[r2SCAN+rVV10] RbLaSe4 (space group P4/nbm), (110) surface: surface energy = 0.4 J/m2
[r2SCAN, for its lowest face] Mn5GeB2 (space group I4/mcm, tetragonal): surface energy = 1.59 J/m², work function = 4.60 eV
[r2SCAN+U+rVV10] Mn7Sb10O18Cl8 (space group P-1): volume = 18 Å³/atom
[derived from HSE06, and from the study of doping limits (r2SCAN, against HSE06's band edges)] Ba2In2O5 (space group Ima2): span between the two doping limits = 2.29 eV
[hybrid DFT (HSE06)] Ag8Ga7CrO16 (space group R-3m, rhombohedral): density = 7.15 g/cm³, energy above competing phases = 1 meV/atom
[r2SCAN, by a search for non-collinear orders] Ba3Ru2O9 (space group R-3m, rhombohedral): net moment with spins free to turn = 0.00 μB per formula unit
[r2SCAN+U] Ba5Gd8Co4O21 (space group I4/m, tetragonal): theoretical least direct gap = 2.71 eV
[DFT (r2SCAN)] Ir2ZrSi (space group Pnma, orthorhombic): density = 13.45 g/cm³, energy above competing phases = 45 meV/atom, cohesive energy = 7.13 eV/atom, states at Fermi level = 0.54 per eV per atom
[DFT (r2SCAN)] Mn2VGa (space group Fm-3m, cubic): density = 6.91 g/cm³, energy above competing phases = -42 meV/atom, cohesive energy = 3.80 eV/atom, states at Fermi level = 0.49 per eV per atom
[DFT (r2SCAN)] RbTiTaO5 (space group Pnma, orthorhombic): net moment = 0.0 μB/atom
[DFT (r2SCAN)] SmTi2Ir2 (space group I4/mmm, tetragonal): shear modulus = 34 GPa, Young's modulus = 95 GPa
[DFT (r2SCAN)] Ta2NiGe (space group P21/m, monoclinic): bulk modulus = 219 GPa
[DFT (r2SCAN)] Mg31Ru32AlP32 (space group Cm, monoclinic): volume = 15 Å³/atom
[DFT (r2SCAN)] LaNi4Ga6 (space group P-6m2, hexagonal): volume = 15 Å³/atom
[r2SCAN+rVV10] FePdSb6 (space group C2/m, monoclinic): volume = 24 Å³/atom
[DFT (r2SCAN)] InGa3As4 (space group I-42m), (102) surface: adsorption energy of whole H2O in r2SCAN = -0.83 eV